Computed values

Compound; Symmetry; Method; Result
KNpO₁₁N₃; C2/c, #15; DFT-r2SCAN; elastic constant (C46) -1.5 GPa
GeOSe; C2, #5; r2SCAN+rVV10; "elastic constant (C44) 3.0 GPa; elastic constant (C55) 23.5 GPa; elastic constant (C66) 26.8 GPa; elastic constant (C15) -5.2 GPa; elastic constant (C25) 3.2 GPa; elastic constant (C35) -2.0 GPa"
La₂AuZn₂ intermetallic; C2/m, #12; DFT-r2SCAN; elastic constant (C46) 5.3 GPa
KVS₂O₈; C2/m, #12; r2SCAN+U; elastic constant (C46) -0.3 GPa
KYHP3O10; P-1; DFT-r2SCAN; "elastic constant (C45) 6.3 GPa; elastic constant (C46) 6.8 GPa; elastic constant (C56) 6.7 GPa"
CaNiGa intermetallic; P4/nmm, #129; DFT-r2SCAN; "elastic constant (C11) 113 GPa; elastic constant (C12) 18.0 GPa; elastic constant (C13) 37.0 GPa; elastic constant (C33) 70.3 GPa; elastic constant (C44) 27.9 GPa; elastic constant (C66) 24.6 GPa"
Sc₃ZrRu₄ intermetallic; R-3m, #166; DFT-r2SCAN; "elastic constant (C11) 251 GPa; elastic constant (C12) 111 GPa; elastic constant (C13) 127 GPa; elastic constant (C33) 236 GPa; elastic constant (C44) 85.0 GPa; elastic constant (C14) 23.0 GPa"
C₈H₈Br₂CdN₂S₂; P-1, #2; r2SCAN+rVV10; "elastic constant (C44) 13.6 GPa; elastic constant (C55) 4.3 GPa; elastic constant (C66) 4.1 GPa; elastic constant (C14) 1.3 GPa; elastic constant (C15) 2.3 GPa; elastic constant (C16) 0.5 GPa"